With PET-MAD-S 1.6 (machine-learned potential), we obtain for In4As2PSb [I-4, #82] (-1% equibiaxial strain in (001)) a cell volume per atom of 29.0 A^3/atom.

Calculations on Ca4Sc6O13 [I-43m] with LDA (remark: doubtful: it includes the strain energy of another functional's geometry) yield a formation enthalpy of -3.48 eV atom⁻¹.

With rVV10, we obtain for PbMnBr2I2 [C2/m, #12] (same cell size and shape as PbCdBr2I2) a maximum site-projected spin moment of 4.500 Bohr magnetons.

Calculations on SiGe [P-6m2] (+0.5% biaxial strain in the (0001) plane) with r²SCAN yield a relative change in the (0001) interplanar spacing of -0.127 %.

With r²SCAN, we obtain for CdSn [Pm-3m, #221] a cell volume per atom of 25.2 A^3/atom.

With PET-OMat-S (machine-learned potential), we obtain for Ca2LaCu [P4mm, #99] a bulk modulus B of 25 GPa.

With GGA-PBEsol, we obtain for TiGaB [P-6m2, #187] a C13 of 77.39 GPa, a C33 of 255.3 GPa, a C44 of 136.0 GPa, a Poisson's ratio from the Hill-averaged bulk and shear moduli of 0.236, a polycrystalline P-wave velocity of 7.249 km s⁻¹ and a shear sound speed (polycrystalline) of 4.263 km s⁻¹.

Calculations on LuScS2BrCl [Pmm2, #25] with HSE06+D3 yield a calculated band gap of 3.29 eV.

With LDA (VWN), we obtain for ZrTe3 [P21/m] a DOS within ~0.4 eV of EF of 0.326 states/eV per atom.

Calculations on AuSbSe2 [R-3m, #166] with GGA-PBEsol yield a cell volume per atom of 30.0 A^3/atom.

Calculations on WRuAl2 [Ama2, #40] with SevenNet-l3i5 (machine-learned potential) (remark: doubtful: it relaxed to a cell whose proportions differ from the given one's by over 8%; without LO-TO splitting) yield an ω_max(Γ) of 354 cm^-1.

With GGA-PBEsol, we obtain for BaSrRhNiO6 [F-43m] a density of 6.699 g/cm³ and an average Rh-site bond length (6 nearest neighbors) of 1.952 Å.

With GGA-PBEsol, we obtain for AgCu2I4 [I-4, #82] a cell volume per atom of 30.6 A^3/atom.

Calculations on La2Cu2Zn [Immm] with BLYP (remark: doubtful: it includes the strain energy of another functional's geometry) yield a formation enthalpy of -0.25 eV atom⁻¹.

Calculations on Ag3AsSe4 [P-43m, #215] with WC yield a calculated band gap of 0.00 eV.

With AK13, we obtain for Ga3In2As4Sb [Cm, #8] a hole effective mass mh* harmonically averaged over directions of 0.120 m_e.